Simulation summary

With HSE06 on r²SCAN geometries, we obtain for an In atom (bonded to 5 O; 2.45 Å from the defect) at an O vacancy (charge 0; the missing O was bonded to 3 In and 1 Zn; nearest metals Zn at 1.8 Å, In at 1.8 Å, In at 2.5 Å, In at 2.7 Å and Zn at 3.8 Å) in amorphous oxide of In and Zn in the atomic ratio 2:1 (remark: such values missed their lab check, which had only other elements; a learned potential made the glass; the sign means little, as η is near 1) a ¹¹⁵In NMR quadrupolar coupling parameter C_Q of -297 MHz.
With r²SCAN molecular dynamics, we obtain for the recoil ejection of TiO2 from the surface of O-substituted TiN(100) (2.8 O per nm² on N sites), initially bare (collective kick of the TiO2 unit (shared ligands in) along the surface normal, outward, 3 Ti–N and 8 O–Ti bonds to the surface, Ti at −0.22 Å relative to the highest atom, 0.71 nm² cell, 0 K) (remark: not checked against measurements; the threshold for a recoil of one of its atoms alone could be quite different) an E_th for recoil ejection of 15.9 eV and a recoil threshold energy normalised by the frozen-atom removal energy of 0.97.
With ωB97M-V/SMD//B3LYP-D4 with no outer waters, we obtain for aqueous [Cd(C2O4)2(H2O)2]²⁻ (distorted octahedral, singlet, ligand bound by 4 carboxyl O; ligand, in any protonation state: oxalate) an intrinsic atomic orbital (IAO) charge of the Cd atom of 1.58 e, a mean intrinsic atomic orbital charge per oxalate ligand of -1.84 e, a mean net charge per inner-sphere water molecule in the intrinsic atomic orbital basis of 0.05 e and a q_IAO(most positive H) of 0.427 e.
With LAK on r²SCAN geometries, we obtain for an In atom (neighbours O at 2.11, 2.14, 2.16, 2.26, 2.27 and 2.35 Å; nearest metal Zn at 3.00 Å; 5.82 Å from the defect) at an O vacancy holding one H (charge 0; as H on metal; the missing O was bonded to 1 Ga and 2 Zn; nearest metals Zn at 1.6 Å, Zn at 1.8 Å, Ga at 2.2 Å, Zn at 3.3 Å and Ga at 3.3 Å) in InGaZnO4 in a low-density amorphous state at 5.53 g/cm³ (remark: not checked against measurements; a learned potential made the glass; the isotropic part lacks core polarization; this form is never the stable one in HSE06) an isotropic hyperfine constant A_iso of ¹¹⁵In of 38.7 MHz, a principal value of A(¹¹⁵In) with the smallest magnitude of 36.8 MHz, a principal value of A(¹¹⁵In) with the second-largest magnitude of 37.0 MHz and a ¹¹⁵In A-tensor principal value (largest by absolute value) of 42.3 MHz.
With r²SCAN on r²SCAN+rVV10 geometries, we obtain for a Pca2_1 Hf0.5Zr0.5O2 (111) slab in vacuum (6 cation layers) (polar axis c, Hf and Zr in alternate planes, with 1 × (OH⁻ added on the positive face and H⁺ added on the negative face), doped with 1 Ti for Hf per 45 Å² cell, dopants in the middle layers) (remark: not checked against measurements; sensitive to the arrangement of H; its sign can depend on which middle layer the dopants took) a ΔE_vac(doped) − ΔE_vac(undoped) with ΔE_vac taken as positive minus negative polar face of -0.06 eV.
Calculations on a near-interface Ge dangling-bond defect backed by one Ge and two Si at SiO2 on relaxed Si0.5Ge0.5(001) (0.5 Å into the Si0.5Ge0.5 from interface 2, total charge 0, reaction: Ge-H + H2O → Ge-OH + H2) with r²SCAN+rVV10 (remark: one path at one site in one model; the products have a lower arrangement; not checked against measurements) yield an energy of the final state with respect to the neutral passivated site alone and a free H2O molecule of 0.62 eV.
With r²SCAN+rVV10//rev-vdW-DF2, we obtain for the MoSi2(110) surface step SiClI3(a) → SiI3(a) + Cl(a) (tetragonal phase, Mo/Si-terminated) (remark: the same calculation in rev-vdW-DF2 missed its lab check) an E_a from the adsorbed reactant of 0.57 eV and an energy of the activated complex relative to the reactant in the gas phase of -2.43 eV.
Calculations on the gas-phase protolysis ScCp2Cl + CH3OH → Sc(CH3O)Cp2 + HCl with collision-limit rate theory on ωB97M-V//ωB97X-D3(BJ) (remark: this method missed its lab check on rates; no saddle was found, and the real rate may be far lower) yield a log10 of an upper limit on the reaction probability per collision at 100 °C in the high-pressure limit of -8.5, a log10 of an upper limit on the reaction probability per collision at 200 °C in the high-pressure limit of -7.0, a log10 of an upper limit on the reaction probability per collision at 300 °C in the high-pressure limit of -6.0 and a log10 of an upper limit on the reaction probability per collision at 400 °C in the high-pressure limit of -5.3.